| formula | space group | theory | mean atomic volume [Å³ per atom] |
|---|---|---|---|
| trigonal gallium aluminum phosphide (GaAl3P4) | No. 156 | GGA-PBEsol | 20.4 |